Calculated properties

RPBE//r2SCAN+rVV10 predicts that the reaction AcOH → OAc* + H* (by O-H scission; AcOH = acetic acid) on bare Ru(0001) surface (surface cell area 1.01 nm²) (remark: not checked against measurements) has an adsorbed-product state energy with respect to the isolated reactants (with annealing of the surface) of -0.97 eV.

rev-vdW-DF2 gives NH$_3$* + F* → NH$_2$* + HF* on Mo(111) (remark: not checked against measurements) a reaction energy with each species adsorbed separately of 0.83 eV.